[r²SCAN] AlB2-type NbB2 (P6/mmm, no. 191): ρλ figure of merit for c-axis transport = 5.846 10⁻¹⁶ Ω m²
[PBEsol] Ir3Mg2Sb (P-3m1, no. 164): ρλ figure of merit for c-axis transport = 22.36 10⁻¹⁶ Ω m², isotropic Poisson ratio (VRH) = 0.355, longitudinal wave speed c_L in a polycrystal = 4.387 km s⁻¹, v_t (polycrystal) = 2.081 km s⁻¹, elastic Debye temperature θ_D = 280.9 K
[r²SCAN] Sr2Pt2InSi (P4mm): ρλ figure of merit for c-axis transport = 29.36 10⁻¹⁶ Ω m²
[r²SCAN] Ti2VC3 (P-3m1): ρλ figure of merit for c-axis transport = 11.72 10⁻¹⁶ Ω m²
[PBEsol] PtCoSi4 (P4/mmm, no. 123), under an applied pressure of 9 GPa: ρλ figure of merit for c-axis transport = 17.15 10⁻¹⁶ Ω m²
[PBEsol] MgCa4Ba (P4/mmm, no. 123): ρλ figure of merit for c-axis transport = 20.88 10⁻¹⁶ Ω m²
[r²SCAN] GaCuBaGe2 (I-4m2, no. 119): ρλ figure of merit for c-axis transport = 44.70 10⁻¹⁶ Ω m²
[PBEsol] Hf2S (P63/mmc, no. 194): ρλ figure of merit for c-axis transport = 22.26 10⁻¹⁶ Ω m²
[r²SCAN] Pt3Ba (R-3m, no. 166): ρλ figure of merit for c-axis transport = 155.3 10⁻¹⁶ Ω m²
[r²SCAN] Sc2Y2O (P4/mmm, no. 123): ρλ figure of merit for c-axis transport = 11.41 10⁻¹⁶ Ω m²
[PBEsol] La2Sc (I4/mmm, no. 139): ρλ figure of merit for c-axis transport = 13.95 10⁻¹⁶ Ω m²
[r²SCAN] Ti2C (P-3m1): ρλ figure of merit for c-axis transport = 24.52 10⁻¹⁶ Ω m²
[r²SCAN] CdZnPt2Sr (I-4m2, no. 119): ρλ figure of merit for c-axis transport = 11.91 10⁻¹⁶ Ω m²
[PBEsol] In3Au2 (P-3m1, no. 164), with the lattice vectors of Ir2In3: ρλ figure of merit for c-axis transport = 10.32 10⁻¹⁶ Ω m²
[r²SCAN] YIrNiP2 (I-4m2): ρλ figure of merit for c-axis transport = 8.812 10⁻¹⁶ Ω m²
[r²SCAN] AuMoNb2 (P4/mmm, no. 123) (remark: doubtful): ρλ figure of merit for c-axis transport = 8.298 10⁻¹⁶ Ω m²